Calculated properties

Calculations on NbCl₅* → NbCl₄* + Cl* on Si-terminated NbSi₂(101̄2) with 7.8 Cl nm⁻² preadsorbed (1.53 nm² cell) with harmonic transition-state theory on optB88-vdW//rev-vdW-DF2 (remark: the same calculation in rev-vdW-DF2 missed its lab check on clean surfaces' barriers; the layer has a lower arrangement that the search missed; the saddle has no imaginary mode on a rigid slab; the surface itself rearranges; the layer rearranges into a higher form than its reference, and a lower one may exist; may be too fast, as any rise to the separated fragments isn't counted) yield a common logarithm of the reaction probability per surface collision from the gas phase at 300 °C, layer blocking not included of -24.5.

With PBEsol on HSE06 geometries, we obtain for an N vacancy (charge -1; 0.6 Å into the GaN from the interface; nearest its centre are Ga at 1.8 Å, Ga at 1.8 Å and Ga at 1.9 Å) in a stack of GaN(11̄00) with an overlayer of SiO₂ (remark: atoms' shifts narrowly missed their lab check; one small model of the interface) a defect-induced initial-state O 1s CLS of a single atom at 3.0 Å from the centre of the defect of -0.51 eV, a defect-induced initial-state N 1s CLS of a single atom at 3.0 Å from the centre of the defect of -0.35 eV, a defect-induced ΔEB(N 1s) (initial state, averaged over 2 atoms 3.1 Å from the defect center) of -0.45 eV, a defect-induced initial-state Ga 2p CLS of a single atom at 3.1 Å from the centre of the defect of -0.55 eV, a defect-induced initial-state N 1s CLS of a single atom at 3.2 Å from the centre of the defect of -0.70 eV and a defect-induced chemical shift of the nitrogen 1s binding energy (initial state, one atom, lower-valued of 2 environments at 3.3 Å from the defect centre) of -0.71 eV.

Calculations on a nitrogen-for-oxygen substitution adjacent to a hafnium-for-aluminum substitution in rhombohedral perovskite lanthanum aluminium oxide (charge 0, C1 symmetry) with PBEsol at r2SCAN's lattice (remark: the structure changed as it relaxed) yield a N–Al bond length at the defect of 1.865 Å.

Calculations on Cl interstitial in amorphous Ga-Zn-O (Ga:Zn = 1:2) (mean over sites) with DD-PBE0 + transition-state theory with r2SCAN prefactors (remark: a learned potential made the glass; not checked against measurements; a lower hop is often missed; one hop doesn't show how mobile it is) yield a log10 of the lowest-barrier hop rate per second, charge -1, Cl moving to another site, at 100 °C of 0.7, a log10 of the lowest-barrier hop rate per second, charge -1, Cl moving to another site, at 250 °C of 4.1 and a log10 of the lowest-barrier hop rate per second, charge -1, Cl moving to another site, at 400 °C of 6.0.

With RPBE ΔSCF on r2SCAN+rVV10 geometries, we obtain for an I atom (bonded to Ti, and to Ir of the surface) of intact adsorbed TiI4 on bare Ir(111) (coverage 0.98 per nm²) (remark: its lab check passed, but had no case like this; partly dissociated, with a bond stretched by over 18%; at best metastable, as a reacted form is lower) an I 3d5/2 binding energy (referenced to the Fermi level, calibrated to one measured line) of 619.51 eV.

With r2SCAN + T-matrix and Boltzmann transport, we obtain for B on O's site in wurtzite BeO (space group P63mc) (charge -3, no free-carrier scattering, 1e20 defects/cm³) (remark: this method missed its lab check on dopants that give free carriers; the defect's scattering is probably a little low) an average phonon-defect scattering rate at 3 THz of 1.6 ns⁻¹, an average phonon-defect scattering rate at 4 THz of 6.1 ns⁻¹, an average phonon-defect scattering rate at 6 THz of 120 ns⁻¹, an average phonon-defect scattering rate at 8 THz of 110 ns⁻¹, an average phonon-defect scattering rate at 12 THz of 230 ns⁻¹ and an average phonon-defect scattering rate at 16 THz of 270 ns⁻¹.

With PBEsol on HSE06 geometries, we obtain for a technetium-for-titanium substitution in rutile titanium(IV) oxide (space group P4₂/mnm, #136) (charge +2, spin 1/2, about C2 symmetry, nucleus: Ti with 6 O at 1.87 to 2.04 Å, 3.04 Å from the atom with the most spin, mean of 2 alike) (remark: not checked against measurements) a ⁴⁷Ti quadrupolar coupling constant of -14.0 MHz.

With rev-vdW-DF2, we obtain for MoCl₄ at Si-terminated MoSi₂(112) (tetragonal polymorph) precovered by 6.5 CH₃ per nm² (1.24 nm² cell) (remark: this method missed its lab check on clean surfaces; the surface itself rearranges; the layer rearranges into a higher form than its reference, and a lower one may exist; the layer has a lower arrangement that the search missed; may include a further rebuilding of the surface) a ΔE_ads (negative for stable adsorption) of -0.82 eV.

Calculations on Ga on As's site next to O on As's site in zinc-blende GaAs (space group F-43m) (in its lowest form at each charge) with DD-r2SCAN (remark: the spin is unsure) yield a donor level (+1/0) above Ev of 0.24 eV, a pressure coefficient of the (+1/0) transition level relative to the valence band maximum of -6 meV/GPa and a pressure coefficient of the (+1/0) transition level relative to the conduction band, as depth below the CBM of 119 meV/GPa.

With PBEsol on rescaled r2SCAN geometries, we obtain for the F-N pair (F off-centre on a vacant Ru site and interstitial N) in elemental ruthenium (Ru) (space group P6₃/mmc, #194) (96-site supercell) (remark: not checked against measurements; may include binding to the vacancy beside F; the interaction reaches far, so further shells and periodic images may matter) an E_bind for the most energetically favourable geometry found (positive if bound) of 1.302 eV.

With scalar-relativistic r2SCAN, we obtain for an isolated pair of neutral Hf and Hg atoms (lowest electronic state found, spin-unrestricted) a number of excess majority-spin electrons at a distance of 1 Å of 4, a number of excess majority-spin electrons at a distance of 1.1 Å of 4, a number of excess majority-spin electrons at a distance of 1.2 Å of 4, a number of excess majority-spin electrons at a distance of 1.3 Å of 4, a number of excess majority-spin electrons at a distance of 1.4 Å of 4 and a number of excess majority-spin electrons at a distance of 1.5 Å of 4.

Calculations on single Y atom on freestanding 1T-HfSe₂ monolayer with two Se vacancies at nearest sites on opposite faces with rev-vdW-DF2 on r2SCAN+rVV10 geometries (remark: the same calculation in r2SCAN+rVV10 missed its lab check; the empty opening is metastable) yield a −ΔE_ads at the most stable site, relative to the free atom of 4.40 eV and an energy relative to an adatom on the pristine sheet at its deepest site of -0.05 eV.

With optB86b-vdW on r2SCAN geometries, we obtain for a titanium-for-tantalum substitution in N3 Ta4 (space group I4/mmm, #139) (vacancy-ordered rock-salt structure, the lowest of the inequivalent sites) (remark: not checked against measurements) a defect formation energy of dissolved Ti, chemical potentials fixed by bulk Ti and bulk Ta of -1.43 eV.

With r2SCAN on a learned potential's geometries, we obtain for an excess carbon atom in a-TaC (mean over cells) (remark: a learned potential made the glass; too high, as those sites weren't relaxed in DFT) a median excess energy of the other sites over the most stable one of 2.91 eV.

With rev-vdW-DF2, we obtain for an ordered monolayer of the carboxylic acid C8H8O2 (R-COOH → RCOO* + ½ H2, R = benzyl) on bare (110)-oriented RuAl surface (3.99 molecules per nm², 2 per cell) (remark: this kind of calculation missed its lab check; r2SCAN+rVV10's magnetism here may be an artefact; such changes were mostly too negative) a ΔWF upon coating of -1.17 eV.

Calculations on the silicon self-interstitial adjacent to an antimony substitutional in elemental silicon-I (net spin 1 μB at charge 0 and 0 μB at charge -1) with HSE06 (remark: it has rearranged away from the named sites; such values missed their lab check) yield an energy released on relaxing charge state 0 from the equilibrium geometry of charge state -1 to its own of 0.04 eV, a Huang–Rhys factor in charge state 0, starting from the geometry of charge state -1 of 2.1, a ħΩ (charge 0, 0/-1 configuration coordinate) of 19 meV, an energy released on relaxing charge state -1 from the equilibrium geometry of charge state 0 to its own of 0.04 eV, a Huang–Rhys factor in charge state -1, starting from the geometry of charge state 0 of 2.1 and a ħΩ (charge -1, 0/-1 configuration coordinate) of 19 meV.

Calculations on a sodium-for-aluminum substitution in α-aluminum(III) oxide (space group R3̄c, #167) (net spin 2 μB at charge 0 and 1 μB at charge -1) with DD-r2SCAN (remark: such values missed their lab check) yield a PL band width W(0 K) for electron capture by the 0 state of 0.83 eV.

With HSE06 + transition-state theory with a kT/h prefactor, we obtain for a two-Si-backed N dangling-bond trap near the Si₂N₂O-on-Si(001) interface (4.7 Å into the amorphous Si2N2O from interface 2, total charge 0, reaction: N• + H2 → N-H + H) (remark: one path at one site in one model; the released atom ends up bonded, not free; r2SCAN's zero-point terms may not suit the hybrids; not checked against measurements) a log10 kr (s⁻¹, ZPE-corrected, T = 125 °C) of -0.3 and a log10 kr (s⁻¹, ZPE-corrected, T = 400 °C) of 5.3.

With r2SCAN-D4//ωB97X-D3(BJ), we obtain for the gas-phase formation of MoF₄I and AlFI₂ from MoF₅ and AlI₃ via ligand exchange (remark: not checked against measurements) an enthalpy change of the reaction at 298 K of -42.8 kJ/mol.

Calculations on a (100) slab of copper dialuminide (CuAl₂) (space group I4/mcm, #140) (C16 structure, 18.0 Å slab, relaxed in the 1×1 cell, a cut that shares one atomic plane's atoms between the two sides, with Al outermost on both sides, on one of the slab's two faces, for the Al atom 0.90 Å below the outermost atom) with r2SCAN yield an outward displacement from the ideal bulk position of -0.14 Å, an in-plane displacement from the bulk position of 0.03 Å, a QTAIM atomic charge of 0.47 e and a minimum Al-Cu distance of 2.489 Å.

Calculations on Hf-substituted R3m InGaZnO₄ (Zn-site fraction 4%, dopant density 4.9×10²⁰ cm⁻³) (crystal with Ga and Zn in separate layers, periodic array of neutral dopants, at the undoped r2SCAN lattice, no spin-orbit coupling) with r2SCAN (remark: the same calculation in HSE06 missed its lab check) yield an optical band gap widening of the undoped host with the same number of electrons in the rigid-band model of 1.141 eV, a m*e,opt of the undoped host in the RBA at matched carrier density of 0.415 m_e and an unscreened plasma frequency ħω_p (rigid-band model of the undoped host, same electron density) of 1.81 eV.

Calculations on the aqueous cleavage of the Si-O bond of SiF3-OSi(CH3)3 (a cluster model of a silylated oxide or low-k film) by water (3 further explicit waters, in pure water, associative path) with ωB97M-V/SMD//B3LYP-D4 (remark: this method missed its lab check; no saddle was found, so a constrained structure stands in for it) yield an electronic energy ΔE of the first TS (formation of the silicon-oxygen bond) with the isolated reactants as zero of -26.2 kJ/mol.

Calculations on inward F diffusion at Rh(110) (1.6 F atoms/nm², from its most stable site up to 2.15 Å deep to that 2.15 to 4.3 Å deep) with rev-vdW-DF2 (remark: not checked against measurements; a host atom moved far off its site) yield an overall energy barrier without zero-point correction of 1.34 eV, a zero-point energy correction to the barrier of 0 eV and a pre-exponential factor k0 of the rate coefficient at 300 °C of 2e+12 s⁻¹.

With HSE06, we obtain for S on N's site next to a vacancy of N in wurtzite AlN (space group P63mc) (charge -1, spin 1/2, about C1 symmetry, nucleus: Al with 4 N at 1.86 to 1.90 Å, 6.07 Å from the atom with the most spin) (remark: the isotropic part lacks core polarization) a ²⁷Al principal hyperfine constant Aii (smallest in magnitude) of 22.2 MHz, a principal ²⁷Al hyperfine coupling of second-largest magnitude of 22.3 MHz and a principal ²⁷Al hyperfine coupling of largest magnitude of 27.0 MHz.

With binary-encounter-Bethe (BEB) theory on G0W0 levels//ωB97X-D3(BJ), we obtain for gaseous WCl3(NH2) (name: amidotrichlorotungsten) (remark: not checked against measurements) a total electron ionization (EI) cross-section maximum of 18.7 Å² and an incident electron energy at maximum ionization cross section of 69 eV.

Calculations on the aqueous cleavage of the Si-O bond of Si(CH3)2-O in the ring Si(CH3)2O(SiH2O) (a cluster model of a low-k organosilicate) by acid hydrolysis with H3O⁺ (3 further explicit waters, etchant at 1 mol/L, associative path) with DLPNO-CCSD(T)/CBS//B3LYP-D4 plus ωB97M-V/SMD solvation (remark: this method missed its lab check; the change with temperature is unreliable; probably too high, as the hydronium must stay beside the bond) yield a log10 of the reaction rate per bond in 1/s from the Eyring equation at 80 °C with 1 M etchant of 3.4 and a log10 of the reaction rate per bond in 1/s from the Eyring equation at 160 °C with 1 M etchant of 3.4.

Calculations on an Al atom (bonded to 5 O at 1.82 to 2.05 Å; 3.1 Å into the amorphous Al2O3 from the electrode's outer plane) in a stack of amorphous Al2O3 between TaN(001) electrodes with r2SCAN ΔSCF (remark: atoms' shifts narrowly missed their lab check; one small model of the interface; the stack has a lower, rebuilt form; the oxide's binding energies are probably too high) yield an Al 2p BE (vs. EF, calibrated to one measured line) of 76.55 eV.

With PBEsol, we obtain for Co (space group P63/mmc) (under a constant hydrostatic tension of 2 GPa, in shear on (0001) along [1-100], other stresses relaxed, stress and strain counted from the hydrostatic state) an ε⊥ (normal to the slip plane) at shear strain γ = 14% of 0.5 %.

With r2SCAN, we obtain for an O atom (bonded to 4 In at 2.18 to 2.38 Å) in amorphous In₂O₃ (a-In₂O₃) (defect-free, quenched sample 5) (remark: such values missed their lab check; a learned potential made the glass) a C_Q(¹⁷O) of 3.96 MHz and a quadrupolar asymmetry of 0.20.

Calculations on platinum dialuminide (PtAl₂) (space group Fm3̄m, #225) (fluorite-type structure, under a constant hydrostatic tension of 2 GPa, in tension along [111], other stresses relaxed, stress and strain counted from the hydrostatic state) with r2SCAN (remark: not checked against measurements; in r2SCAN an instability sets in before the peak) yield an ideal tensile strength (ITS, first local maximum in true stress) of 16.8 GPa and an engineering tensile strain at peak stress of 27.5 %.

With RPBE on rescaled PBEsol geometries, we obtain for a free-standing 1.1 nm thick (110) film of Ni (space group Fm-3m) (9 atomic layers, 300 K, current along [1-10]) (remark: not checked against measurements) a width-normalised Sharvin conductance GSh/W of 22.1 G₀/nm, an area-normalized ballistic conductance of 1.52 ×10¹⁵ S/m², a conductance per unit cross section relative to bulk in the ballistic limit of 0.871, a conductivity relative to bulk at the same constant relaxation time of 0.852 and a relative contribution of the majority spin channel to the total ballistic conductance of 35 %.

Calculations on the band of the antisymmetric Mo-C stretch of C bonded to three Mo and O (mixed with the skeletal bend at C bonded to three Mo and O; one mode per cell) at the reacting site after the step W(CO)6 → W(CO)5* + CO* on uncovered (110) face of molybdenum (1.1 nm² cell) with rev-vdW-DF2 (remark: the product may have lower forms) yield a mean internuclear distance r of the bonds taking part in the stretch of 2.313 Å.